the gas-phase silylation Cu(iPr-amd) + SiHCl3 → Cu(SiCl3) + HiPr-amd, HiPr-amd: N,N'-diisopropylacetamidine, iPr-amd: N,N'-diisopropylacetamidinate / transition-state theory with Eckart tunneling on PW6B95-D3(BJ)//ωB97X-D3(BJ) (remark: not checked against measurements; overstated, as the saddle lies below the reactants; the pair may be trapped as a complex) / log10 k_HPL at 100 °C (k in cm³/molecule/s): -10.3 / log10 k_HPL at 200 °C (k in cm³/molecule/s): -11.4 / log10 k_HPL at 300 °C (k in cm³/molecule/s): -12.1 / log10 k_HPL at 400 °C (k in cm³/molecule/s): -12.6
IrH(PF3)3 + N2O → IrH(O)(PF3)3 + N2 (O transfer, gas phase) / transition-state theory with Eckart tunneling on ωB97M-V//ωB97X-D3(BJ) (remark: this method missed its lab check on rates; needs a change of spin, so may be far slower; strong spin-orbit coupling is left out; a far lower saddle may exist) / log10(k∞/cm³ molecule⁻¹ s⁻¹) at 100 °C on the singlet surface: -35.3 / log10(k∞/cm³ molecule⁻¹ s⁻¹) at 200 °C on the singlet surface: -30.8 / log10(k∞/cm³ molecule⁻¹ s⁻¹) at 300 °C on the singlet surface: -27.8 / log10(k∞/cm³ molecule⁻¹ s⁻¹) at 400 °C on the singlet surface: -25.6
reaction of Ga(CH3)2(NH2) with NH3 to form Ga(CH3)(NH2)2 and CH4 in the gas phase / transition-state theory with Eckart tunneling on ωB97M-V//ωB97X-D3(BJ) (remark: this method missed its lab check on rates) / log10 k_HPL at 100 °C (k in cm³/molecule/s): -25.8 / log10 k_HPL at 200 °C (k in cm³/molecule/s): -23.3 / log10 k_HPL at 300 °C (k in cm³/molecule/s): -21.5 / log10 k_HPL at 400 °C (k in cm³/molecule/s): -20.2
insertion SiH2Cl2(g) + GeH2(g) → GeH2ClSiH2Cl(g) / transition-state theory with Eckart tunneling on PBE0-D3(BJ)//ωB97X-D3(BJ) (remark: the same calculation in ωB97M-V missed its lab check on rates; may be far slower at low pressure) / log10 k_HPL at 100 °C (k in cm³/molecule/s): -12.6 / log10 k_HPL at 200 °C (k in cm³/molecule/s): -12.8 / log10 k_HPL at 300 °C (k in cm³/molecule/s): -12.9 / log10 k_HPL at 400 °C (k in cm³/molecule/s): -12.9
the gas-phase oxidative addition Pt(CH3)2(CO) + CH3CH2I → Pt(C2H5)(CH3)2I(CO) / transition-state theory with Eckart tunneling on CCSD(T)//ωB97X-D3(BJ) (remark: the same calculation in ωB97M-V missed its lab check on rates; may be far slower at low pressure; backside and radical paths weren't searched; its basis overbinds saddles with such heavy atoms, so the barrier is probably too low) / log10 k_HPL at 100 °C (k in cm³/molecule/s): -19.0 / log10 k_HPL at 200 °C (k in cm³/molecule/s): -18.3 / log10 k_HPL at 300 °C (k in cm³/molecule/s): -17.8 / log10 k_HPL at 400 °C (k in cm³/molecule/s): -17.4
gas-phase protolysis Al(CH3CH(CH3)O)(CH3)2 + PH3 → Al(CH3CH(CH3)O)(CH3)(PH2) + CH4 / transition-state theory with Eckart tunneling on PBE0-D3(BJ)//ωB97X-D3(BJ) (remark: the same calculation in ωB97M-V missed its lab check on rates) / log10 k_HPL at 100 °C (k in cm³/molecule/s): -25.8 / log10 k_HPL at 200 °C (k in cm³/molecule/s): -23.5 / log10 k_HPL at 300 °C (k in cm³/molecule/s): -21.9 / log10 k_HPL at 400 °C (k in cm³/molecule/s): -20.7
the gas-phase addition RuOF4 + N2H4 → Ru(NH2NH)(OH)F4 / transition-state theory with Eckart tunneling on ωB97M-V//ωB97X-D3(BJ) (remark: not checked against measurements; needs a change of spin, so may be far slower; another path, which needs no crossing of spins, may set the rate; overstated, as the saddle lies below the reactants; may be far slower at low pressure) / log₁₀ k∞ at 100 °C (triplet PES, k∞ in cm³ molec⁻¹ s⁻¹): -12.2 / log₁₀ k∞ at 200 °C (triplet PES, k∞ in cm³ molec⁻¹ s⁻¹): -12.2 / log₁₀ k∞ at 300 °C (triplet PES, k∞ in cm³ molec⁻¹ s⁻¹): -12.2 / log₁₀ k∞ at 400 °C (triplet PES, k∞ in cm³ molec⁻¹ s⁻¹): -12.1
the gas-phase protolysis B(CH3)3 + CH3OH → B(CH3)2(OCH3) + CH4 / transition-state theory with Eckart tunneling on PBE0-D3(BJ)//ωB97X-D3(BJ) (remark: the same calculation in ωB97M-V missed its lab check on rates) / log10 k_HPL at 100 °C (k in cm³/molecule/s): -24.6 / log10 k_HPL at 200 °C (k in cm³/molecule/s): -22.6 / log10 k_HPL at 300 °C (k in cm³/molecule/s): -21.2 / log10 k_HPL at 400 °C (k in cm³/molecule/s): -20.1
the gas-phase protolysis Al(C2H5)3 + CH3C(O)OH → Al(CH3C(O)O)(C2H5)2 + C2H6 / transition-state theory with Eckart tunneling on PW6B95-D3(BJ)//ωB97X-D3(BJ) (remark: the same calculation in ωB97M-V missed its lab check on rates; in ωB97M-V at 300 °C it's limited by collisions, so only an upper bound; overstated, as the saddle lies below the reactants) / log10 k_HPL at 100 °C (k in cm³/molecule/s): -9.5 / log10 k_HPL at 200 °C (k in cm³/molecule/s): -9.4 / log10 k_HPL at 300 °C (k in cm³/molecule/s): -9.4 / log10 k_HPL at 400 °C (k in cm³/molecule/s): -9.5
the gas-phase protolysis Ru(dmpd)2 + N2H4 → Ru(NH2NH)(dmpd) + Hdmpd, Hdmpd: 2,4-dimethyl-1,3-pentadiene, dmpd: 2,4-dimethylpentadienyl / transition-state theory with Eckart tunneling on ωB97M-V//ωB97X-D3(BJ) (remark: this method missed its lab check on rates) / log10 k_HPL at 100 °C (k in cm³/molecule/s): -25.4 / log10 k_HPL at 200 °C (k in cm³/molecule/s): -23.1 / log10 k_HPL at 300 °C (k in cm³/molecule/s): -21.6 / log10 k_HPL at 400 °C (k in cm³/molecule/s): -20.5
gas-phase addition of HF to WOCl4 to form W(OH)Cl4F / transition-state theory with Eckart tunneling on PBE0-D3(BJ)//ωB97X-D3(BJ) (remark: not checked against measurements; may be far slower at low pressure) / log10 k_HPL at 100 °C (k in cm³/molecule/s): -23.3 / log10 k_HPL at 200 °C (k in cm³/molecule/s): -21.2 / log10 k_HPL at 300 °C (k in cm³/molecule/s): -19.8 / log10 k_HPL at 400 °C (k in cm³/molecule/s): -18.8
gas-phase protolysis Ti(N(CH3)2)2Cl2 + CH3OH → Ti(N(CH3)2)2(CH3O)Cl + HCl / transition-state theory with Eckart tunneling on PW6B95-D3(BJ)//ωB97X-D3(BJ) (remark: the same calculation in ωB97M-V missed its lab check on rates) / log10 k_HPL at 100 °C (k in cm³/molecule/s): -17.6 / log10 k_HPL at 200 °C (k in cm³/molecule/s): -17.0 / log10 k_HPL at 300 °C (k in cm³/molecule/s): -16.6 / log10 k_HPL at 400 °C (k in cm³/molecule/s): -16.3